r²SCAN gives ScZr4N5 (space group I4/m) a density ρ of 6.69 g/cm³, an energy relative to competing phases of 5 meV/atom, a cohesive energy of 7.08 eV/atom and a N(E_F) of 0.29 per eV per atom. r²SCAN gives CoN2 (space group Pnnm) a density ρ of 6.33 g/cm³, an energy relative to competing phases of 112 meV/atom, a cohesive energy of 4.67 eV/atom and a N(E_F) of 0.22 per eV per atom. r²SCAN predicts that B5 Ba10 Cu1 N12 (space group P4₂/m) has a density ρ of 4.96 g/cm³, an energy relative to competing phases of 36 meV/atom and a cohesive energy of 5.08 eV/atom. r²SCAN predicts that Ba4Bi2RhIrO10 (space group P-1) has a density ρ of 7.98 g/cm³, an energy relative to competing phases of 77 meV/atom and a cohesive energy of 4.90 eV/atom. r²SCAN gives Ca2Ni14B (space group P42/mnm) a density ρ of 7.27 g/cm³, an energy relative to competing phases of 7 meV/atom, a cohesive energy of 4.56 eV/atom and a N(E_F) of 0.82 per eV per atom. r²SCAN gives La2 O5 S2 Zr2 (space group I4/mmm) a density ρ of 5.07 g/cm³, an energy relative to competing phases of -9 meV/atom and a cohesive energy of 6.99 eV/atom. r²SCAN gives Al3BC (space group P63/mmc) a density ρ of 2.85 g/cm³ and a cohesive energy of 5.11 eV/atom. PBEsol predicts that B12 V5 (space group P6/mmm) has a density ρ of 4.95 g/cm³, an energy relative to competing phases of 39 meV/atom and a N(E_F) of 0.39 per eV per atom. r²SCAN gives Co1 N2 Ta1 (space group R3̄m) a density ρ of 8.98 g/cm³, an energy relative to competing phases of 235 meV/atom, a cohesive energy of 6.15 eV/atom and a N(E_F) of 0.18 per eV per atom. r²SCAN gives Co2 Ni2 Pt5 (space group C2/m) a density ρ of 16.45 g/cm³, an energy relative to competing phases of 36 meV/atom, a cohesive energy of 5.35 eV/atom and a N(E_F) of 0.78 per eV per atom. revTPSS predicts that Al16 Ge1 Sb15 (space group I4̄3m) has a density ρ of 4.10 g/cm³ and a N(E_F) of 0.21 per eV per atom. r²SCAN predicts that delta-aluminium oxide hydroxide (space group Pmn2₁) has a density ρ of 3.54 g/cm³, an energy relative to competing phases of 26 meV/atom and a cohesive energy of 5.37 eV/atom. Experimentally, it has a density of 3.533 g/cm³ (δ).